[the RPA on formation and cohesion (on r2SCAN's orbitals)] Ga₂Pd₅Ge (Pbam, orthorhombic): ACFDT-RPA formation energy = -0.60 eV atom⁻¹, cohesive energy in the random-phase approximation = 4.00 eV atom⁻¹
[the RPA on formation and cohesion (on r2SCAN's orbitals)] CaCu5-type Cu₅Sr: ACFDT-RPA formation energy = -0.07 eV atom⁻¹, cohesive energy in the random-phase approximation = 3.04 eV atom⁻¹
[the RPA on formation and cohesion (on r2SCAN's orbitals)] CoCaC (P4₂/mmc, tetragonal) (remark: from ferromagnetic hcp Co): ACFDT-RPA formation energy = 0.17 eV atom⁻¹
[the RPA on formation and cohesion (on r2SCAN's orbitals)] Sc₁₀Ge₃Sb₃ (P6̄2m, hexagonal): ACFDT-RPA formation energy = -0.89 eV atom⁻¹, cohesive energy in the random-phase approximation = 4.59 eV atom⁻¹
[the RPA on formation and cohesion (on r2SCAN's orbitals)] Nb₂TaC₂ (R3̄m, rhombohedral): ACFDT-RPA formation energy = -0.67 eV atom⁻¹, cohesive energy in the random-phase approximation = 7.91 eV atom⁻¹
[the RPA on formation and cohesion (on r2SCAN's orbitals)] CuNbGe (P4/nmm, tetragonal): ACFDT-RPA formation energy = -0.36 eV atom⁻¹, cohesive energy in the random-phase approximation = 5.06 eV atom⁻¹
[the RPA on formation and cohesion (on r2SCAN's orbitals)] Cu3Be (P4/mmm): ACFDT-RPA formation energy = -0.03 eV atom⁻¹, cohesive energy in the random-phase approximation = 3.27 eV atom⁻¹